MACE-MPA-0 (machine-learned potential) run on ZrCuGa2 (P4/nmm) finished: volume per atom = 17 Å^3/atom
PET-OMAD-S (machine-learned potential) run on Cd₅OS₄ (I4̄m2) finished: volume per atom = 23 Å^3/atom